compound  symmetry  system  functional  remark  result
Li₃Rh₂Zn₄  P3̄m1  -  BEEF-vdW  -  total magnetic moment per atom 0.00 μB per atom
ScSi3  Cmcm  interstitial H  r2SCAN  -  binding energy of a single interstitial H atom -0.34 eV; relaxation volume of one H interstitial 2.6 Å^3; M_tot(host cell + one H atom) − M_tot(host cell) 0.00 μ_B
Sr7Bi16HgO48  P-31m  -  PBEsol  -  ΔEf -1.33 eV atom⁻¹
(017) Y₃Ni₄P₄ surface  Immm  -  r2SCAN  -  adsorption energy of intact NH₃ (r²SCAN) -1.09 eV
(001) SrRhSi₂ surface  Cmcm  -  r2SCAN  -  specific surface energy 1.07 J/m^2
Sr₂₄TaW₇O₄₈  P1̄  -  r2SCANh  the magnetic order is undecided  largest atom-resolved magnetic moment 0.24 μ_B; volume magnetization μ0M 0.01 T
Sc₃InS₆  R3  -  derived from HSE06, and from the study of doping limits (r2SCAN, against HSE06's band edges)  -  width of the Fermi-level window between the doping limits 1.61 eV
Zr₇RuPd₁₆Ga₈  Fm3̄m  -  r2SCAN  -  calculated density 9.58 g/cc; energy above the convex hull of competing phases 122 meV/atom; crystal binding energy relative to isolated atoms 4.85 eV atom⁻¹; total DOS at the Fermi energy 0.63 per eV per atom
Cu16GaAl15Se24S8  P1  -  B3LYP  -  total magnetic moment per atom 0.00 μB per atom
SrGd₂O₄  Pnma  -  HSE06  -  ΔEf -3.31 eV atom⁻¹
AgScSe2  P-3m1  -  QSGW  -  smallest direct gap from quasiparticle self-consistent GW 2.53 eV
MgPd₇₂Si₂₃  P1  -  r2SCAN  -  ΔEf -0.59 eV atom⁻¹
NbPdTe₅  Pnma  -  r2SCAN+rVV10  -  ΔEf -0.41 eV atom⁻¹
Ba2MgAsP  Cmc21  -  HSE06  -  calculated energy gap 1.42 eV
ScMoO₄  P1̄  -  r2SCAN  -  ΔEf -2.81 eV atom⁻¹
In₂VTe₄  P3̄m1  -  r2SCAN+rVV10  -  calculated energy gap 0.54 eV